formula & space group & system & method & remark & smallest-magnitude principal component of A(⁸⁹Y) [MHz] & intermediate-magnitude principal value of the ⁸⁹Y hyperfine tensor [MHz] & ⁸⁹Y principal hyperfine coupling constant (largest in magnitude) [MHz] \\
\hline
cubic Y2O3 & Ia-3 & Ge on Y's site next to Ge on Y's site, charge -1, spin 1/2, on the Y site with 6 O at a mean 2.28 Å and the Y site with 6 O at a mean 2.28 Å, about C1 symmetry, nucleus: Y with 6 O at 2.22 to 2.32 Å, 3.83 Å from the atom with the most spin & DFT-HSE06 & this charge is never the stable one; the isotropic part lacks core polarization & -9.47 & -9.56 & -13.0 \\